1. Ni3CoO4 (Cmmm), (021) surface: r²SCAN ionization potential 4.05 eV
2. LiHfPtAl (F-43m, #216): r²SCAN density 10.92 g/cm³, cohesive energy 5.27 eV/atom
3. K5Ag4TbCu4F32 (P4, #75), start: r²SCAN: GW (G0W0 from r2SCAN) (remark: 4f levels left out) calculated band gap 5.43 eV
4. Sr3NiO4 (Pmmm): r2SCAN+U density 5.35 g/cm³, energy above competing phases 63 meV/atom
5. tetragonal FeV2O4: r²SCAN calculated band gap 0.00 eV
6. antipolar orthorhombic ZrO2: r²SCAN density 6.04 g/cm³, energy above competing phases 13 meV/atom, cohesive energy 7.52 eV/atom [experiment: ZrO2 (monoclinic, P21/c): cohesive energy 7.63 eV per atom (atomization enthalpy at 298 K, thermochemical cycle); ZrO2 (phase not stated): density 6.1 g/cm³ (ceramic, hot isostatically pressed)]
7. HfPtSi (Pnma, #62): r²SCAN density 13.89 g/cm³, energy above competing phases -97 meV/atom, cohesive energy 6.73 eV/atom, states at Fermi level 0.07 per eV per atom
8. MnRuCu3As (Pm, #6): r²SCAN (remark: the magnetic order is undecided) largest atomic moment 3.97 μB, magnetisation 0.60 T, size of the spin polarisation at Fermi level 17 %, lead of parallel spins over the best other order 0.0 meV per magnetic atom
9. LaScCo2C2 (P-4m2, #115), (001) surface, no spin: PBEsol work function 1.97 eV
10. BaPF (P2_1/m, #11): r²SCAN calculated band gap 0.21 eV
11. Fe2VO4 (P2_1/m, #11): r2SCAN+U volume 11.0 Å³ per atom
12. Ga2SnTe (I-42d, #122), (211) surface: r2SCAN+rVV10 surface energy 0.64 J/m²
13. CrPoBr (P21/m): r2SCAN+rVV10 shear modulus 14 GPa, Young's modulus 37 GPa
14. Ba3(AsO4)2 (R-3m, #166): r2SCANh calculated least direct gap 6.41 eV, density 5.61 g/cm³, energy above competing phases -175 meV/atom [experiment: density 5.6 g/cm³ (trigonal)]
15. YPdAs (Pnma, #62): r²SCAN density 7.78 g/cm³, energy above competing phases -1 meV/atom, cohesive energy 5.00 eV/atom, states at Fermi level 0.02 per eV per atom
16. Pd5Si2F2 (P1): r²SCAN formation energy -1.25 eV per atom